At the HSE06-D3(BJ)//r2SCAN+rVV10 level, the etch step (*N)2(*NH)GaBr → the surface without it + GaBr(g) (GaBr leaving; once the site has reacted with 1 HBr) on uncovered GaN (10-10) crystal face (0.99 nm² surface cell) shows a theoretical HOMO–LUMO gap of the thin slab before the step, including surface states of 2.90 eV, a HOMO level of the slab before the etch step (E_vac = 0) of -6.81 eV, a pre-reaction lowest unoccupied energy level of the slab with respect to vacuum of -3.91 eV, a theoretical electronic gap of the thin product slab (surface states included, no gas-phase products present) of 1.06 eV, a highest occupied orbital energy ε_HOMO of the slab relative to E_vac (post-step, any volatile product removed) of -5.80 eV and a vacuum-aligned lowest unoccupied level of the product slab, free of gaseous products of -4.75 eV.
According to HSE06-D3(BJ)//r2SCAN+rVV10, the etch step (*NH)2(*O)SiF + HF(g) + NH3(g) → (*NH)2SiF2 + *OH + NH3(g) (HF breaking the Si-O back bond, with NH3 as the proton's relay) on non-crystalline Si2N2O with functional groups at areal densities of 1.7 nm⁻² (NH2), 3.4 nm⁻² (OH) and 3.4 nm⁻² (NH) (Si site with initial bond lengths Si–F 1.59 Å, Si–O 1.64 Å, Si–N 1.69 and 1.71 Å, 1.64 Å bond cleaved, 1.18 nm² cell) (remark: one patch of a glass that a learned potential made; one site of one small amorphous model; the surface is metastable, as it has a lower form) has a theoretical HOMO–LUMO gap of the thin slab before the step, including surface states of 5.19 eV, a HOMO level of the slab before the etch step (E_vac = 0) of -6.20 eV and a pre-reaction lowest unoccupied energy level of the slab with respect to vacuum of -1.02 eV.
According to HSE06-D3(BJ)//r2SCAN+rVV10, a neutral Ca atom on Al's site in bare AlN (11-20) surface (1.07 nm² supercell) (remark: includes a rearrangement of the surface; its k-points omit Γ, so the gap may be too wide) has a theoretical gap of the thin slab with its surface states (with Ca in the fourth atomic layer) of 1.10 eV, a highest occupied level of the slab (with Ca in the fourth atomic layer, relative to vacuum) of -5.84 eV and a lowest unoccupied level of the slab (with Ca in the fourth atomic layer, relative to vacuum) of -4.74 eV.
According to r2SCAN+rVV10, the etch step (*Ge)(*GeH)2GeI + HI(g) → (*GeH)2GeI2 + *GeH (HI breaking the Ge-Ge back bond) on Ge(110), with one H on each top Ge atom (1.36 nm² cell) (remark: its k-points omit Γ, so the gap may be too wide; other bonds change too) has a theoretical E_g of the thin slab with adsorbed products, surface states included of 1.83 eV.
According to HSE06-D3(BJ)//r2SCAN+rVV10, the reaction Al-N-H* + Si2Cl6 → Al-N-Si(SiCl3)Cl2* + HCl (next cycle's ligand exchange; following N-H* + AlMe3 → N-AlMe2* + CH4 and then N-AlMe2* + NH3 → N-AlMe(NH2)* + CH4 and then N-AlMe(NH2)* + NH3 → N-Al(NH2)2* + CH4; the grafted Al is bonded to one N and two NH2 of the surface; SiCl3 = trichlorosilyl) on β-Si3N4(0001) surface with 6.0 NH2/nm² and 6.0 NH/nm² (1.50 nm² supercell) has a theoretical HOMO–LUMO gap of the thin slab before reaction (including surface states) of 4.17 eV, an E_HOMO (slab, vs. vacuum, before reaction) of -5.02 eV, a lowest unoccupied energy level of the starting slab with respect to vacuum of -0.85 eV, a theoretical final-state band gap E_g of the thin slab (with surface states, without any gas-phase product) of 4.49 eV, a highest occupied orbital energy E_HOMO of the reacted slab (vacuum level at zero, any gaseous product desorbed) of -5.85 eV and a lowest unoccupied energy level of the product slab with respect to vacuum, without any gaseous by-product of -1.36 eV.
According to HSE06-D3(BJ)//r2SCAN+rVV10, the reaction H* + H* → H2(g) (recombinative desorption) at two neighbouring top atoms (Al-H and Al-H) on H-covered AlN(0001) (H on three top atoms in four, 1.00 nm² cell) (remark: its k-points omit Γ, so the gap may be too wide) has a theoretical HOMO–LUMO gap of the thin slab before reaction (including surface states) of 4.84 eV, an E_HOMO (slab, vs. vacuum, before reaction) of -8.65 eV, a lowest unoccupied energy level of the starting slab with respect to vacuum of -3.81 eV, a theoretical final-state band gap E_g of the thin slab (with surface states, without any gas-phase product) of 1.77 eV, a highest occupied orbital energy E_HOMO of the reacted slab (vacuum level at zero, any gaseous product desorbed) of -5.73 eV and a lowest unoccupied energy level of the product slab with respect to vacuum, without any gaseous by-product of -3.96 eV.
According to HSE06-D3(BJ)//r2SCAN+rVV10, the etch step *AsH + HCl(g) → Cl (on 1 Ga) + *AsH-H (HCl splitting its H-Cl bond; once the site has reacted with 1 HCl) on uncovered GaAs (110) crystal face (1.35 nm² surface cell) (remark: its k-points omit Γ, so the gap may be too wide) has a theoretical HOMO–LUMO gap of the thin slab before the step, including surface states of 2.06 eV, a HOMO level of the slab before the etch step (E_vac = 0) of -5.94 eV, a pre-reaction lowest unoccupied energy level of the slab with respect to vacuum of -3.88 eV, a theoretical E_gap (thin slab, incl. surface states, TS) of 2.07 eV and a theoretical E_g of the thin slab with adsorbed products, surface states included of 2.07 eV.
According to HSE06-D3(BJ)//r2SCAN+rVV10, the etch step SOCl2(g) → Cl (on 2 In) + SOCl (on 1 In and 1 O), with the surface's In-O parted (SOCl2 breaking its S-Cl bond) on bare (111) surface of cubic bixbyite In2O3 (1.78 nm² surface cell) has a theoretical HOMO–LUMO gap of the thin slab before the step, including surface states of 2.35 eV, a HOMO level of the slab before the etch step (E_vac = 0) of -7.22 eV, a pre-reaction lowest unoccupied energy level of the slab with respect to vacuum of -4.87 eV, a theoretical E_gap (thin slab, incl. surface states, TS) of 2.39 eV and a theoretical E_g of the thin slab with adsorbed products, surface states included of 2.40 eV.
According to HSE06-D3(BJ)//r2SCAN+rVV10, the etch step (*O)SiF(CH3)2 + HF(g) + NH3(g) → *OH + NH3(g) + SiF2(CH3)2(g) (HF breaking the last Si-O back bond, with NH3 as the proton's relay) on OH-terminated SiO2(101) (α-cristobalite, single silanols, 4.9 OH nm⁻²) (1.63 nm² surface cell) has a theoretical HOMO–LUMO gap of the thin slab before the step, including surface states of 7.29 eV, a HOMO level of the slab before the etch step (E_vac = 0) of -8.41 eV, a pre-reaction lowest unoccupied energy level of the slab with respect to vacuum of -1.11 eV, a theoretical electronic gap of the thin product slab (surface states included, no gas-phase products present) of 7.77 eV, a highest occupied orbital energy ε_HOMO of the slab relative to E_vac (post-step, any volatile product removed) of -9.22 eV and a vacuum-aligned lowest unoccupied level of the product slab, free of gaseous products of -1.46 eV.
According to HSE06-D3(BJ)//r2SCAN+rVV10, the etch step (*Si)(*SiH)SiBr2 + Br2(g) → (*Si)SiBr3 + *SiHBr (Br2 breaking the Si-Si chain bond; once the site has reacted with 1 HBr) on slab of Si(110) whose top-layer atoms are each capped with one H (1.25 nm² surface cell) (remark: its k-points omit Γ, so the gap may be too wide) has a theoretical HOMO–LUMO gap of the thin slab before the step, including surface states of 2.43 eV, a HOMO level of the slab before the etch step (E_vac = 0) of -5.83 eV and a pre-reaction lowest unoccupied energy level of the slab with respect to vacuum of -3.40 eV.
At the r2SCAN+rVV10 level, the reaction O-H* + SiH3Me → O-SiH2Me* + H2 (first ligand exchange) on hydroxylated monoclinic HfO2(-111), with 2.3 terminal OH and 2.3 bridging OH per nm² (1.31 nm² supercell) shows a theoretical HOMO–LUMO gap of the thin slab before reaction (including surface states) of 4.84 eV and a theoretical final-state band gap E_g of the thin slab (with surface states, without any gas-phase product) of 4.66 eV.
According to HSE06-D3(BJ)//r2SCAN+rVV10, the etch step COF2(g) → COF (on 1 Ge and 1 Si) + F (on 1 Si) (COF2 breaking its C-F bond) on Si0.5Ge0.5(100) p(2×2), clean, with buckled (asymmetric) dimers (1.22 nm² surface cell) (remark: its k-points omit Γ, so the gap may be too wide; one random arrangement of the alloy; the saddle covers only a later part of the step) has a theoretical E_gap (thin slab, incl. surface states, TS) of 1.04 eV.
At the HSE06-D3(BJ)//r2SCAN+rVV10 level, the reaction H2 → H* + H* (dissociative adsorption) on monolayer MoS2, with one top S in 16 missing (1.40 nm² supercell) (remark: its k-points omit Γ, so the gap may be too wide) shows a theoretical HOMO–LUMO gap of the thin slab before reaction (including surface states) of 1.68 eV, an E_HOMO (slab, vs. vacuum, before reaction) of -6.28 eV and a lowest unoccupied energy level of the starting slab with respect to vacuum of -4.60 eV.
At the HSE06-D3(BJ)//r2SCAN+rVV10 level, the etch step ClF3(g) → ClF2 (near the surface, with no covalent bond to it) + F (on 1 Se), where the ClF2 is held as an anion (ClF3 breaking its Cl-F bond) on monolayer WSe2 (1.51 nm² surface cell) (remark: its electronic state is in doubt; its k-points omit Γ, so the gap may be too wide) shows a theoretical E_gap (thin slab, incl. surface states, TS) of 0.55 eV.
At the HSE06-D3(BJ)//r2SCAN+rVV10 level, the etch step HBr(g) → Br (on 1 In) + H (on 1 As) (HBr splitting its H-Br bond, starting over In and As) on uncovered In0.5Ga0.5As (110) crystal face (1.46 nm² surface cell) (remark: its k-points omit Γ, so the gap may be too wide; the alloy is an ordered stand-in) shows a theoretical HOMO–LUMO gap of the thin slab before the step, including surface states of 1.97 eV, a HOMO level of the slab before the etch step (E_vac = 0) of -5.53 eV, a pre-reaction lowest unoccupied energy level of the slab with respect to vacuum of -3.56 eV and a theoretical E_g of the thin slab with adsorbed products, surface states included of 2.00 eV.
At the HSE06-D3(BJ)//r2SCAN+rVV10 level, the reaction O-H* + SiH3(NiPr2) → O-SiH3* + HNiPr2 (first ligand exchange) on hydroxylated monoclinic ZrO2(001), with 7.5 bridging OH per nm² (1.07 nm² cell) shows a theoretical HOMO–LUMO gap of the thin slab before reaction (including surface states) of 5.52 eV, an E_HOMO (slab, vs. vacuum, before reaction) of -7.86 eV and a lowest unoccupied energy level of the starting slab with respect to vacuum of -2.33 eV.
According to HSE06-D3(BJ)//r2SCAN+rVV10, the reaction GeH4(g) → GeH3* + H* (dissociative adsorption; GeH3 goes to the Ga atom and H to the P atom) at two bonded surface atoms (bare Ga and bare P) on bare GaP (110) surface (1.25 nm² supercell) (remark: its k-points omit Γ, so the gap may be too wide) has a theoretical HOMO–LUMO gap of the thin slab before reaction (including surface states) of 2.34 eV, an E_HOMO (slab, vs. vacuum, before reaction) of -6.03 eV, a lowest unoccupied energy level of the starting slab with respect to vacuum of -3.69 eV, a theoretical energy gap of the thin slab including surface states at the reaction's saddle point of 2.37 eV and a theoretical thin-slab E_g including surface states in the adsorbed-product state of 2.43 eV.
According to HSE06-D3(BJ)//r2SCAN+rVV10, the etch step (*C)SiF3 + HF(g) + H2O(g) → *CH + H2O(g) + SiF4(g) (HF breaking the last Si-C back bond, with H2O as the proton's relay; once the site has reacted with 2 HF) on H-terminated 4H-SiC(0001) (one H per surface Si atom) (0.98 nm² surface cell) (remark: may include the relief of strain in an etched pit; on the hexagonally stacked one of this polytype's two terraces) has a theoretical electronic gap of the thin product slab (surface states included, no gas-phase products present) of 3.40 eV, a highest occupied orbital energy ε_HOMO of the slab relative to E_vac (post-step, any volatile product removed) of -6.39 eV and a vacuum-aligned lowest unoccupied level of the product slab, free of gaseous products of -2.99 eV.
At the r2SCAN+rVV10 level, the reaction O-H* + Zr(NEtMe)4 → O-Zr(NEtMe)3* + HNEtMe (first ligand exchange) on amorphous InGaZnO4 surface with 6.9 OH groups per square nanometer (1.16 nm² supercell) (remark: one patch of a glass that a learned potential made; the path is probably at a poor site) shows a theoretical final-state band gap E_g of the thin slab (with surface states, without any gas-phase product) of 0.52 eV.
According to r2SCAN+rVV10, the reaction TiCl4 → TiCl3* + Cl* (dissociative adsorption) on clean anatase TiO2(101) (1.16 nm² supercell) has a theoretical HOMO–LUMO gap of the thin slab before reaction (including surface states) of 2.89 eV, a theoretical energy gap of the thin slab including surface states at the reaction's saddle point of 2.55 eV and a theoretical thin-slab E_g including surface states in the adsorbed-product state of 2.51 eV.
According to HSE06-D3(BJ)//r2SCAN+rVV10, the reaction AsH3(g) → AsH2* + H* (dissociative adsorption) at the two atoms of one dimer (bare As and bare As) on clean AlAs(001)-c(4×4)β (the dimer is the middle one of its block, 1.28 nm² cell) (remark: its k-points omit Γ, so the gap may be too wide) has a theoretical HOMO–LUMO gap of the thin slab before reaction (including surface states) of 1.63 eV, an E_HOMO (slab, vs. vacuum, before reaction) of -5.55 eV, a lowest unoccupied energy level of the starting slab with respect to vacuum of -3.92 eV and a theoretical energy gap of the thin slab including surface states at the reaction's saddle point of 1.30 eV.
According to HSE06-D3(BJ)//r2SCAN+rVV10, the reaction F* + H* → HF(g) (recombinative desorption) at two neighbouring top atoms (C-F and C-H) on otherwise H-covered diamond(111) surface (0.88 nm² supercell) (remark: its k-points omit Γ, so the gap may be too wide) has a theoretical HOMO–LUMO gap of the thin slab before reaction (including surface states) of 3.78 eV, an E_HOMO (slab, vs. vacuum, before reaction) of -4.77 eV and a lowest unoccupied energy level of the starting slab with respect to vacuum of -0.98 eV.